compound	symmetry	system	theory	distance from the Gd atom to its nearest neighbour, Ge (charge +1) [Å]	displacement of the Gd atom from the lattice site (charge +1) [Å]	distance from the Gd atom to its nearest neighbour, Ge (charge 0) [Å]	displacement of the Gd atom from the lattice site (charge 0) [Å]	distance from the Gd atom to its nearest neighbour, Si (charge -1) [Å]	displacement of the Gd atom from the lattice site (charge -1) [Å]
ordered Ge0.25Si0.75	P-4m2	silicon-site gadolinium, an ordered alloy, on the 2g site with 2 Si + 2 Ge neighbours at a mean 2.38 Å	DD-RSH-CAM	2.72	1.00	2.74	0.90	2.80	0.99